DFT results

compound & symmetry & theory & remark & K/G & longitudinal wave velocity [km/s] & transverse wave speed c$_{T}$ [km/s] & mean sound velocity v$_{m}$ [km/s] & Debye temp. [K] & minimum phonon thermal conductivity [W/m-K] \\
\hline
Y2Rh5As2 & P4/mmm & r²SCAN & metallic, and in good metals electrons carry most of the heat & 2.27 & 5.10 & 2.69 & 3.00 & 347 & 0.88 \\